Formula & Space group & System & Functional & Remark & Result \\
\hline
the gas-phase dissociative ionization e⁻ + WCl5(NH2) → WCl4(NH2)⁺ + Cl + 2 e⁻ & - & - & B2GP-PLYP-D3(BJ)//ωB97X-D3(BJ) & not checked against measurements & thermochemical threshold energy at 0 K 10.26 eV \\
Ir & Fm-3m & halfway point of 1/6[11-2] slip on the (111) plane, short-period supercell & PBEsol on r2SCAN geometries & not checked against measurements & generalized stacking fault energy 720 mJ/m² \\
gaseous AsH(NHMe)2 & - & name: bis(methylamino)arsine & ωB97M-V//ωB97X-D3(BJ) & - & change in the cation's energy on relaxing from the neutral's geometry -0.66 eV \\
the gas-phase oxidative addition Ir(EtCp) + CH3OH → IrH(CH3O)(EtCp) & - & - & r2SCAN-D4//ωB97X-D3(BJ) & the same calculation in ωB97M-V missed its lab check on transition metals' reaction enthalpies; strong spin-orbit coupling is left out & reaction enthalpy at 298 K -288.1 kJ/mol \\
gaseous RuHCl & - & name: chlorohydridoruthenium & ωB97M-V//ωB97X-D3(BJ) & not checked against measurements & anion vertical detachment energy 2.42 eV \\
C$_{2}$H$_{4}$* → CH$_{2}$CH* + H* on Mo(110) precovered with 8.0 O/nm² & - & simulation cell of 1.12 nm² in the surface plane & r2SCAN+rVV10//rev-vdW-DF2 & the same calculation in rev-vdW-DF2 missed its lab check on clean surfaces' barriers; the layer rearranges into a higher form than its reference, and a lower one may exist & activation barrier from the adsorbed reactant 0.78 eV; reverse activation barrier from the separately adsorbed products 0.69 eV; energy of the transition state less that on the clean surface, both relative to the gas 0.87 eV \\
HfZrO4 & Pc & C on O's site next to a vacancy of O, polar orthorhombic phase, Hf and Zr in alternate (001) planes, charge +1, spin 1/2, on the O site with 2 Hf and 2 Zr at a mean 2.19 Å and the O site with 2 Hf and 2 Zr at a mean 2.19 Å, about C1 symmetry, nucleus: C with 2 Hf at 2.15 to 2.19 Å and 2 Zr at 2.32 to 2.45 Å, part of the defect and with the most spin & r2SCAN on HSE06 geometries & this charge is never the stable one & net spin on the atom (in its Voronoi cell) 0.681 electrons \\
a-Al$_{2}$O$_{3}$ with OH coverage of 7.2 nm⁻² & - & W atom (in C12H31N4W; bonded to 4 N, and to O of the surface) of reacted W(NtBu)2(NMe2)2 (turned into C12H31N4W (with H from the slab, on O)), 0.45 nm⁻² coverage & PBEsol ΔSCF on r2SCAN+rVV10 geometries & not checked against measurements; one small patch, and a learned potential made the glass; the surface is metastable, as it has a lower form; other products may be lower; less sure for a transition metal in a compound & core-level W 4f7/2 binding-energy shift (relative to W bonded to 4 N in gaseous W(NtBu)2(NMe2)2) 0.60 eV \\
InGaZnO$_{4}$ (amorphous, quench rate = 270 K/ps) & - & In atom (with a share of the trapped electrons; neighbours O at 2.11, 2.18 and 2.23 Å; nearest metal In at 2.80 Å; 3.6 Å from the defect) at interstitial H (charge -1; as a hydroxyl; nearest metals Ga at 2.3 Å, Ga at 2.8 Å, In at 3.3 Å, In at 3.3 Å and In at 3.6 Å) & HSE06 ΔSCF on r2SCAN geometries & not checked against measurements; a learned potential made the glass; metals trap two of the electrons, and in HSE06 such forms are almost never as stable as charge +1; without the cell's charged background, about 0.2 eV higher per unit of positive charge & core-level In 3d binding-energy shift (relative to its element's mean in the defect-free film) -0.61 eV \\
diamond cubic Si & Fd-3m & In on Si's site next to interstitial C, in its lowest form at each charge & r2SCAN meta-GGA & - & relaxation volume (charge -1, Fermi level at the valence band top) 18.1 Å³; relaxation volume (charge -1, Fermi level at the conduction band bottom) 20.9 Å³; slope of the formation energy with tensile biaxial strain in the (001) plane (charge -1, Fermi level at the valence band top, minimum over orientations) -226 meV/%; slope of the formation energy with tensile biaxial strain in the (001) plane (charge -1, Fermi level at the valence band top, maximum over orientations) 38 meV/%; slope of the formation energy with tensile strain under uniaxial stress along [110] (charge -1, Fermi level at the valence band top, minimum over orientations) -150 meV/%; slope of the formation energy with tensile strain under uniaxial stress along [110] (charge -1, Fermi level at the valence band top, maximum over orientations) 75 meV/% \\
gas-phase ion-pair formation e⁻ + GaMe(OEt) → Ga(OEt)⁺ + CH3⁻ + e⁻ & - & - & ωB97M-V//ωB97X-D3(BJ) & not checked against measurements & thermochemical threshold energy at 0 K 9.59 eV \\
zinc-blende SiGe & F-43m & vacancy of Si, an ordered alloy, in its lowest form at each charge & DD-r2SCAN & the spin is unsure; not checked against measurements & transition level above valence band (+1/0) 0.14 eV; pressure coefficient of the transition level's height above the valence band (+1/0) -58 meV/GPa; pressure coefficient of the transition level's depth below the conduction band (+1/0) 42 meV/GPa \\
alpha-quartz GeO$_{2}$ & P3$_{1}$21 & germanium vacancy, charge -1, spin 1/2, about C1 symmetry, nucleus: O with 2 Ge at 1.74 to 1.75 Å, 2.87 Å from the atom with the most spin & HSE06 hybrid DFT & this charge is never the stable one & principal ¹⁷O hyperfine value (smallest in size) -7.96 MHz; principal ¹⁷O hyperfine value (middle in size) -8.00 MHz; principal ¹⁷O hyperfine value (largest in size) -16.8 MHz; core-polarization part of the isotropic ¹⁷O hyperfine coupling 1.98 MHz \\
hydroxylated monoclinic HfO$_{2}$ (-111) facet with 2.3 terminal OH and 2.3 μ-OH groups per nm² & - & Hf atom (in C6H18HfN3O3; bonded to 3 N and O, and to 2 O of the surface) of the adsorbed product of the step O-Hf(NMe2)3* + O3 → O-Hf(NMe2)2(NMeCH2-OOOH)* (earlier: Hf(NMe2)4 binds at O-H and loses NMe2 as HNMe2), 0.76 nm⁻² coverage & r2SCAN+rVV10 & the product may have lower forms & shortest bond length Hf-N 2.05 Å; longest bond length Hf-N 2.25 Å; bond length Hf-O 2.36 Å; shortest bond length Hf-O (to the surface) 1.94 Å; longest bond length Hf-O (to the surface) 2.22 Å; height above the adsorbate-free surface's top heavy atom 0.9 Å \\
gaseous SiMe2(NHSiMe3) & - & name: dimethyl(trimethylsilylamido)silicon & CCSD(T)//ωB97X-D3(BJ) & not checked against measurements & vertical ionization energy 6.60 eV; adiabatic ionization energy 5.45 eV; vertical electron affinity 0.30 eV; adiabatic electron affinity 1.09 eV; anion vertical detachment energy 1.83 eV \\
reaction TiCl4* + Si* → TiCl3* + SiCl* on Si-terminated C54-TiSi2(111) & - & - & r2SCAN+rVV10//rev-vdW-DF2 & this method puts whole depositions too far uphill; the surface itself rearranges & reaction energy (each species adsorbed separately) -0.05 eV \\